## LiOsO₂F₂ [I4₁md]
r2SCANh results
calculated band gap: 1.29 eV

## BaLa₂Se₄ [I4̄2d]
r2SCAN+rVV10 results
bulk modulus: 58 GPa